Crystal, Space group, Theory, Result
tetragonal SrNi2P2, P4/nmm, r2SCAN, wavelength of the dip in reflectivity 430 nm; reflectance at the dip 27 %
orthorhombic La2CoP, Amm2, r2SCAN, local magnetic moment on Co 1.48 μ_B
tetragonal Zr2PdBe2, P4/mbm, r2SCAN, volume-specific absorption cross-section σ_abs/V of a small sphere in H₂O (400–700 nm) 17 μm²/μm³; volume-specific absorption cross-section σ_abs/V of a small sphere in H₂O (700–1350 nm) 5.1 μm²/μm³
orthorhombic V5WAl2, Pbam, r2SCAN, total spin magnetization with SOC 0.71 μB per formula unit
monoclinic LaCu2O4, C2/c, HSE06, calculated lowest direct bandgap 1.87 eV
monoclinic C15H18F2O4, P21, HSE06, calculated lowest direct bandgap 5.67 eV; calculated band-gap energy (incl. SOC) 5.64 eV
tetragonal Tb3Al2, P42/mnm, r2SCAN, net non-4f magnetic moment 0.00 μB per formula unit
monoclinic La3AuC, C2/m, r2SCAN, elastic modulus c11 80.2 GPa; elastic modulus c12 36.2 GPa; elastic modulus c13 41.7 GPa; elastic modulus c22 78.4 GPa; elastic modulus c23 37.7 GPa; elastic modulus c33 65.5 GPa
orthorhombic C5H2S4, P212121, r2SCAN+rVV10, first-neighbor distance r(C–H) 1.08 Å; closest C–C contact distance 1.37 Å; first-neighbor distance r(C–S) 1.64 Å
hexagonal bismuth tellurobromide, P63mc, r2SCAN+rVV10, mean atoms-in-molecules (AIM) charge on Bi 0.99 e; mean atoms-in-molecules (AIM) charge on Te -0.40 e; mean atoms-in-molecules (AIM) charge on Br -0.59 e
Y2Cu4Ga3Ge, P-4m2, r2SCAN, 4d-projected electron count per Y site in the occupied bands 2.1; centroid of the occupied Y 4d PDOS (EF = 0) -2.41 eV; 3d-projected electron count per Cu site in the occupied bands 9.7; centroid of the occupied Cu 3d PDOS (EF = 0) -3.51 eV; 4s-projected electron count per Ga site in the occupied bands 1.3; centroid of the occupied Ga 4s PDOS (EF = 0) -6.71 eV
SrAg8Al4, I4/mmm, r2SCAN, mean atomic volume 18 Å³/atom